1. Sc<sub>2</sub>GeO<sub>5</sub> [C2/c], evaluated at temperature T = 600 K: r2SCAN frequency below which heat is carried (50%) 67 cm-1, frequency below which heat is carried (90%) 154 cm-1
2. ScMoO4 [Pbcn], at 300 K: r2SCAN+U frequency below which heat is carried (50%) 78 cm-1, frequency below which heat is carried (90%) 203 cm-1
3. CaZnSi2N4 [I-4], at 600 K: r2SCAN frequency below which heat is carried (50%) 81 cm-1, frequency below which heat is carried (90%) 412 cm-1
4. NbAgS<sub>3</sub> [Cmcm], evaluated at temperature T = 300 K: r2SCAN frequency below which heat is carried (50%) 125 cm-1, frequency below which heat is carried (90%) 239 cm-1
5. CuAu-ordered AlGaN<sub>2</sub> [P-4m2], evaluated at temperature T = 300 K: r2SCAN frequency below which heat is carried (50%) 121 cm-1, frequency below which heat is carried (90%) 291 cm-1
6. ScCu<sub>2</sub>YTe<sub>4</sub> [P2/m], evaluated at temperature T = 300 K: r2SCAN+rVV10 frequency below which heat is carried (50%) 30 cm-1, frequency below which heat is carried (90%) 93 cm-1
7. barium nickel tantalate [P-3m1], evaluated at temperature T = 600 K: r2SCAN+U frequency below which heat is carried (50%) 71 cm-1, frequency below which heat is carried (90%) 321 cm-1
8. γ-yttrium pyrosilicate, evaluated at temperature T = 300 K: r2SCAN frequency below which heat is carried (50%) 69 cm-1, frequency below which heat is carried (90%) 206 cm-1
9. Ga2SiO4F2 [Pnma], at 300 K: r2SCAN frequency below which heat is carried (50%) 69 cm-1, frequency below which heat is carried (90%) 130 cm-1
10. Sn<sub>2</sub>Cr<sub>7</sub>Ga<sub>2</sub>Zn<sub>2</sub>Ba<sub>2</sub>O<sub>22</sub> [P-3m1], evaluated at temperature T = 300 K: r2SCAN+U frequency below which heat is carried (50%) 64 cm-1, frequency below which heat is carried (90%) 273 cm-1
11. CaSr<sub>5</sub>Te<sub>6</sub> [C2/m], evaluated at temperature T = 600 K: r2SCAN+rVV10 frequency below which heat is carried (50%) 50 cm-1, frequency below which heat is carried (90%) 87 cm-1
12. SnAgLa<sub>3</sub>S<sub>7</sub> [P6<sub>3</sub>], evaluated at temperature T = 300 K: r2SCAN frequency below which heat is carried (50%) 37 cm-1, frequency below which heat is carried (90%) 74 cm-1
13. SbO<sub>5</sub>P [C2/c], evaluated at temperature T = 300 K: r2SCAN frequency below which heat is carried (50%) 76 cm-1, frequency below which heat is carried (90%) 216 cm-1
14. Mg<sub>7</sub>Ba<sub>6</sub>H<sub>26</sub> [Immm], evaluated at temperature T = 300 K: r2SCAN frequency below which heat is carried (50%) 49 cm-1, frequency below which heat is carried (90%) 264 cm-1
15. MnBa<sub>3</sub>Sb<sub>2</sub>O<sub>6</sub> [P-3m1], evaluated at temperature T = 300 K: r2SCAN+U frequency below which heat is carried (50%) 47 cm-1, frequency below which heat is carried (90%) 142 cm-1
16. V<sub>2</sub>Sr<sub>3</sub>O<sub>3</sub>S<sub>4</sub> [P6<sub>3</sub>], evaluated at temperature T = 300 K: r2SCAN frequency below which heat is carried (50%) 35 cm-1, frequency below which heat is carried (90%) 166 cm-1